With rev-vdW-DF2, we obtain for O3(ads) on PhEt/Ru(10-15) (PhEt coverage 1.8 nm⁻²) (1.69 nm² cell, PhEt: ethylbenzene) (remark: includes a transfer of charge that depends on the cell, and is probably overstated; an adsorbed state may be short-lived; only a state on top of the layer, and a chemisorbed one may have been missed; it may split as it lands) a r_max(O–O), adsorbate-internal bonds of 1.34 angstrom.